PET-OMAD-S (machine-learned potential) gives monoclinic CuAg2C3N3S3 (space group Cm) (+3.6% biaxial strain in the (001) plane, other dimensions held) an elastic strain energy of 9.330 meV/atom and an average of the two in-plane principal stresses (tension taken as positive) of 1.907 GPa. HSE06 hybrid DFT gives SnSiGe2 (space group P3m1) a density of states within about 0.2 eV of the Fermi energy of 0.014 states/eV per atom. r2SCAN meta-GGA predicts that tetragonal CoRuPd2Si2 (space group P-4m2) has a density of states within about 0.4 eV of the Fermi energy of 0.554 states/eV per atom, a near-E_F spin polarization of -50.89 % and a max. atomic spin moment m_s of 1.617 μ_B. MGGAC predicts that HgZn2Te3 (space group Imm2) has a calculated direct band gap of 1.788 eV. DFT-LDA predicts that VN2S6 (space group R3) (remark: doubtful: this method may have relaxed the cell to another structure than the given one; without LO-TO splitting) has a top zone-centre optical mode of 754 cm-1. DFT-LDA predicts that tetragonal Nb8CuAg3 (space group I4mm) (remark: doubtful: it includes the strain energy of another functional's geometry) has an E_form of 0.11 eV/atom. M06-SX gives tetragonal In2SnSe (space group I-42d) a calculated band gap E_g of 0.21 eV. r2SCAN meta-GGA predicts that orthorhombic InGa3PAs3 (space group Pmm2) has a calculated band gap E_g of 0.91 eV. HSE06 hybrid DFT predicts that trigonal BAl3N2As2 (space group P3m1) has an E_form of 0.03 eV/atom. HSE06 hybrid DFT predicts that tetragonal ScTiS (space group P4/nmm) has a calculated band gap E_g of 0.00 eV. TM predicts that Hf2Pt2ZnHg (space group P-1) (remark: doubtful: the cell and its end members may not have kept one structure) has an excess enthalpy over a mechanical mixture of Cmcm HfPtZn and Cmcm HfPtHg of -6.102 meV/atom. r2SCAN+D3(BJ) gives monoclinic Al2SSe2 (space group Cc) (+2% biaxial strain in the (010) plane) a static dielectric constant of 8.1. r2SCAN meta-GGA gives hexagonal BaAuSn (space group P6_3/mmc) (-0.75% biaxial strain in the (11-20) plane) a density of states within about 0.2 eV of the Fermi energy of 1.005 states/eV per atom, an elastic strain energy of 0.638 meV/atom and an average of the two in-plane principal stresses (tension taken as positive) of -0.426 GPa. r2SCAN meta-GGA predicts that monoclinic LaWN3 (lanthanum tungsten nitride) (space group P2_1/m) (on the lattice of YWN3) has a static dielectric constant of 22.3. r2SCAN meta-GGA predicts that monoclinic InAl2N3 (space group Cc) has a ⟨d⟩ from the In site to its 4 NNs of 2.147 angstrom. r2SCAN meta-GGA predicts that rhombohedral Sc5InGaN7 (space group R3m) has a lowest optical phonon frequency at Γ (imaginary shown as negative) of 74.95 cm-1, a mean phonon thermal conductivity κ_ph at a temperature of 300 K of 8.298 W/m-K, a κ_L (⊥ c, 300 K) of 9.689 W/m-K and an isotopically pure lattice thermal conductivity κ_pure at 300 K, averaged over x, y and z of 8.317 W/m-K. HISS gives hexagonal Ba3SrGa4Si4 (space group P-6m2) (-2.25% uniaxial strain along [0001], other dimensions held) a calculated band gap E_g of 0.00 eV. MACE-MPA-0 (machine-learned potential) gives rhombohedral Ca2BiSbO6 (space group R-3) a volume per atom of 14.5 Å3/atom. TASK predicts that orthorhombic KTlInNbTe4 (space group I222) has a calculated direct band gap of 1.510 eV. PET-OMat-S (machine-learned potential) predicts that HfZrSi2O8 (space group I-4) (+2.4% biaxial strain in the (001) plane) has a mean phonon thermal conductivity κ_ph at a temperature of 300 K of 8.264 W/m-K, a κ_L (⊥ c, 300 K) of 9.335 W/m-K, a phonon thermal conductivity along the c-axis at 300 K of 6.121 W/m-K and an isotopically pure lattice thermal conductivity κ_pure at 300 K, averaged over x, y and z of 8.325 W/m-K. r2SCAN meta-GGA predicts that orthorhombic Ga4AlN5 (space group Imm2) has a ρ of 5.584 g/cm^3, an average nearest-neighbour interatomic distance of 1.922 angstrom, a cell parameter a of 3.163 angstrom, a lattice constant b of 15.82 angstrom, a unit-cell parameter c of 4.470 angstrom and a ⟨d⟩ from the N site to its 4 NNs of 1.937 angstrom. PBEsol+D3(BJ) gives monoclinic CsRbAu2Cl2F4 (space group Cm) an E_form of -1.47 eV/atom. DFT (PBEsol) predicts that orthorhombic Ti6Nb3NiPd2 (space group Cmmm) (+2.25% shear strain between [100] and [001]) has a density of states within about 0.4 eV of the Fermi energy of 1.014 states/eV per atom, an elastic strain energy of 1.556 meV/atom and a τ of 1.445 GPa. Stillinger-Weber (force field) predicts that cubic Hg4Te3Se (space group P-43m) has a VRH shear modulus G of 15.23 GPa, a polycrystalline Young's modulus (Hill) of 41.01 GPa, a highest Γ-point phonon frequency of the simulation cell of 198.0 cm-1, an excess enthalpy over a mechanical mixture of F-43m HgTe and F-43m HgSe of 5.745 meV/atom, a polycrystalline Poisson's ratio ν (Hill average) of 0.346 and a polycrystalline longitudinal elastic wave velocity v_l of 2.820 km/s. DFT (PBEsol) gives K2Mg2Si2O7 (space group P-31m) (at 3 GPa) a calculated direct band gap of 5.304 eV. HSE06 hybrid DFT predicts that tetragonal GdOF (gadolinium oxide fluoride) (space group P4/nmm) has a volume per atom of 12.3 Å3/atom. HSE06 hybrid DFT gives VTaP2 (space group Imm2) (remark: doubtful: it includes the strain energy of another functional's geometry) an E_form of -1.00 eV/atom. mBEEF gives NiAs-type PtSn (space group P63/mmc) (+0.8% biaxial strain in the (11-20) plane) a calculated band gap E_g of 0.00 eV. In experiments on unstrained PtSn (B8_1, P63/mmc), the band gap is 0 eV (a metal, no gap). HSE06 hybrid DFT predicts that orthorhombic GaTeS (space group Cmcm) (at 4.5 GPa) has a density of states within about 0.2 eV of the Fermi energy of 0.144 states/eV per atom. HSE06 hybrid DFT gives monoclinic Cs2WO2S2 (space group C2/c) (-2.25% biaxial strain in the (001) plane, other dimensions held) a calculated band gap E_g of 3.66 eV. r2SCAN+rVV10 predicts that tetragonal MgScCu (space group I4mm) has a density of states within about 0.2 eV of the Fermi energy of 0.612 states/eV per atom, a mean Fermi velocity ⟨v_F⟩ of 5.475 10⁵ m/s, an orientationally averaged unscreened plasma frequency of 5.464 eV, a free-carrier plasma energy in the ab plane of 5.446 eV, a Drude ħω_p (c-axis component) of 5.498 eV and a product of resistivity and electron mean free path, averaged over directions of 9.953 10⁻¹⁶ Ω m². Stillinger-Weber (force field) gives orthorhombic Hg2ZnTe3 (space group Imm2) a lowest optical phonon frequency at Γ (imaginary shown as negative) of 46.68 cm-1.